DFT results

Task: estimate the rev-vdW-DF2 result for the band of the rock of CH3 bonded to C (2 modes per cell) at the reacting site before the step Et* + H* → C2H6 (earlier: C2H6 dissociates at a bond to H) on bare ruthenium (0001) substrate (cell covering 1.0 square nanometres) (remark: such values missed their lab check in r2SCAN+rVV10).
Answer: intensity-weighted mean harmonic frequency 976 cm⁻¹

Task: estimate the B2GP-PLYP-D3(BJ)//ωB97X-D3(BJ) result for the gas-phase dissociative electron attachment e⁻ + AlBr3(NCMe) → AlBr2(NCMe)⁻ (as loosely held pieces) + Br (NCMe: acetonitrile) (remark: not checked against measurements).
Answer: thermochemical threshold at 0 K 2.49 eV

Task: estimate the hybrid DFT (HSE06) result for the Fe interstitial next to substitutional Zn in Si (total magnetic moment 4 μB for q = 0 and 3 μB for q = -1) (remark: such values missed their lab check).
Answer: emission FWHM at 0 K for electron capture in charge state 0 0.10 eV

Task: estimate the PBEsol + Boltzmann transport with a constant relaxation time result for Ag (r2SCAN-relaxed structure) (remark: the same calculation in r2SCAN missed its lab check on Hall coefficients for a constant mean free path).
Answer: 295 K ordinary Hall coeff. (low field, − for electrons, + for holes) -0.812 ×10⁻¹⁰ m³/C

Q: What does RPBE//rev-vdW-DF2 give for the TaN(10-11) surface reaction Ta(NH3)F3* → Ta(NH3)F2* + F* (ε phase, N-terminated slab) (remark: this method puts whole depositions too far uphill)?
A: The energy of reaction with all species adsorbed separately is -0.81 eV.

Q: What does B2GP-PLYP-D3(BJ)//ωB97X-D3(BJ) give for gaseous Ir(PF3) (name: (trifluorophosphine)iridium) (remark: not checked against measurements; includes a large, rough spin-orbit shift; spin-contaminated)?
A: The E(neutral) − E(anion) with both at the neutral equilibrium geometry is 1.20 eV.

Q: What does DFT (r2SCAN) give for Pb replacing Zn in ZnO (charge 0, atom: O with 4 Zn at 1.98 to 2.00 Å, 3.3 Å from the defect)?
A: The QTAIM atomic charge of O in the ground state is -1.28 e and the Bader charge difference Δq of O (defective minus pristine crystal) is -0.01 e.

Q: What does PBE0-D3(BJ)//ωB97X-D3(BJ) give for gaseous Ni(HCOO)Cp (remark: the singlet is spin-contaminated, so the true gap may be twice this)?
A: The singlet energy relative to the triplet is 28.2 kJ/mol.

Task: estimate the HSE06 on r2SCAN+rVV10 geometries result for Lu-doped m-ZrO2 (P21/c), 18.8 cat% Lu, with 4.69% compensating O vacancies (fully relaxed Zr26Lu6O61 supercell, one special quasi-random structure) (remark: not checked against measurements; the monoclinic phase is strongly distorted).
Answer: calculated band gap Eg (counting any defect levels) 5.26 eV

Q: What does r2SCAN+rVV10 give for a parallel bilayer of Bi2Se3 on InSe in AbbA CaBcA stacking (registry given bottom first, anions in caps, strained to a shared lattice constant a) (remark: not checked against measurements)?
A: The VBM energy at 0.12 of the way from Γ to K, with the vacuum level above the slab set to zero is -5.831 eV, the wavefunction weight on layer 1 from the bottom at the valence band edge Ev is 56 %, the wavefunction weight on layer 2 from the bottom at the valence band edge Ev is 44 %, the conduction band minimum at Γ relative to the top vacuum level is -4.795 eV, the fraction of the CBM state localized on layer 1 from the bottom is 9 % and the fraction of the CBM state localized on layer 2 from the bottom is 91 %.

Q: What does HSE06 ΔSCF on r2SCAN+rVV10 geometries give for a surface Al atom (bonded to 5 O; 0.7 Å below the adsorbate-free surface's top heavy atom) beside reacted AlEt3 (split into C2H5Al (on O) and 2 × C2H5 (on Al)) on pristine α-Al2O3(0001) (surface coverage 0.73 nm⁻²) (remark: its lab check passed, but had no case like this; other products may be lower)?
A: The Al 2p3/2 relative binding energy (substrate line set to zero) is 0.01 eV.

Q: What does rev-vdW-DF2 give for Ir(CH2CHCHCH2) on Ir(111)?
A: The shortest Ir(adsorbate)–Ir(surface) bond length is 2.55 Å, the r_max(Ir–C), adsorbate-internal bonds is 2.19 Å and the d(C–C) in the adsorbate is 1.43 Å.

Q: What does optB88-vdW//r2SCAN+rVV10 give for a full inhibitor layer of methanesulfonic acid (bound by MeSO3H → CH3SO3* + ½ H2) on bare W(110) (1.48 nm² cell, 6.1 molecules per nm²) (remark: r2SCAN+rVV10 missed its lab check on layers' densities and losses)?
A: The mean energy of reaction per molecule is -2.24 eV and the energy change on re-adsorption of the most loosely bound inhibitor molecule is -0.93 eV.

Q: What does DFT (r2SCAN) give for F_O in the TiN(001)/m-ZrO2(010)/TiN(001) stack (in the m-ZrO2 dielectric, 9.8 Å from the terminating plane of the electrode at interface 1, first shell of 3 Zr, density per area 9.2×10¹³ cm⁻²) (remark: one site in one model)?
A: The defect-induced gain in Bader electrons of the electrode is 0.36, the Bader charge of the F atom is -0.81 e and the nearest-neighbour distance of the F atom (F–Zr) is 2.19 Å.

Task: estimate the LAK on r2SCAN geometries result for a Zn atom (bonded to 4 O at 1.84 to 2.08 Å) in amorphous multicomponent oxide with In, Ga and Zn cations in a mole ratio of 2:1:3 (non-defective cell, melt-quench realization 2) (remark: such values missed their lab check; a learned potential made the glass).
Answer: ⁶⁷Zn quadrupolar coupling constant C_Q -26.1 MHz

Q: What does PBE0-D3(BJ)//ωB97X-D3(BJ) give for the gas-phase dissociative electron attachment e⁻ + TaCl4(acac) → TaCl4⁻ + acac (acac: acetylacetonato) (remark: not checked against measurements; a ground state's spin is unsure)?
A: The thermochemical threshold at 0 K is 2.47 eV.

Q: What does harmonic transition-state theory on r2SCAN+rVV10//rev-vdW-DF2 give for the surface reaction MoH2* + H* ⟶ MoH* + H2* on the Mo(111) slab (remark: the same calculation in rev-vdW-DF2 missed its lab check on barriers)?
A: The log10 of the forward rate constant in site⁻¹ s⁻¹ at 200 °C and unit coverages is 0.6, the log10 of the forward rate constant in site⁻¹ s⁻¹ at 300 °C and unit coverages is 3.0 and the log10 of the forward rate constant in site⁻¹ s⁻¹ at 400 °C and unit coverages is 4.7.

Task: estimate the rev-vdW-DF2 result for cyclic CH(SiCl3)CHCHCHCH adsorbed on the Si-terminated TiSi(210) surface (lattice parameters b < c < a).
Answer: change in zero-point vibrational energy (ZPVE) upon adsorption -0.01 eV, net charge of the adsorbed species by Bader analysis -0.17 e, adsorption-induced work function change at a coverage of one adsorbate per 0.97 nm² -0.47 eV and top harmonic vibrational frequency of the adsorbed species 3135 cm⁻¹

Task: estimate the PBEsol on rescaled r2SCAN geometries result for Pd2Si (space group P-62m) (remark: not checked against measurements).
Answer: bulk Sharvin conductance per unit area in the [2-1-10] direction at 300 K 0.353 ×10¹⁵ S/m²

Task: estimate the ωB97X-D3(BJ) result for gaseous Ru(CO)3(PF3) (name: tricarbonyl(trifluorophosphine)ruthenium).
Answer: ZPE 0.977 eV

Task: estimate the r2SCAN-D4//ωB97X-D3(BJ) result for the gas-phase electron-impact dissociative ionization e + WSF4 → WF4⁺ + S + 2e (remark: not checked against measurements).
Answer: thermochemical threshold at 0 K 14.02 eV

Q: What does rev-vdW-DF2 give for CN adsorbed on Rh(111) precovered with 4.0 C per nm² (1.01 nm² cell) (remark: this method missed its lab check on clean surfaces; the layer rearranges into a higher form than its reference, and a lower one may exist)?
A: The energy of formation from CH4(g), NH3(g) and H2(g) is 2.62 eV and the change in E_ads with respect to the pristine surface (positive = less strongly bound) is 0.41 eV.

Q: What does r2SCAN+rVV10 give for a (110) slab in vacuum with 12 cation layers cleaved from bulk rock-salt AlN (space group Fm-3m) (adsorbate-free) (remark: not checked against measurements)?
A: The mean effective coordination number CN_eff for cation plane 1 from the top surface and its counterpart from the bottom surface is 3.9, the mean effective coordination number CN_eff for cation plane 2 from the top surface and its counterpart from the bottom surface is 5.8, the mean effective coordination number CN_eff for cation plane 3 from the top surface and its counterpart from the bottom surface is 6.0, the mean effective coordination number CN_eff for cation plane 4 from the top surface and its counterpart from the bottom surface is 6.0, the mean effective coordination number CN_eff for cation plane 5 from the top surface and its counterpart from the bottom surface is 6.0 and the mean effective coordination number CN_eff for cation plane 6 from the top surface and its counterpart from the bottom surface is 6.0.

Task: estimate the PBEsol on rescaled r2SCAN geometries result for a freestanding 0.65-nm-thick (11-20)-oriented thin film of MoP (space group P-6m2) (thickness of 4 atomic planes) (remark: not checked against measurements).
Answer: E − E_bulk per atom at 0 K 0.734 eV per atom and excess energy per unit nominal surface area at 0 K 2.67 J m-2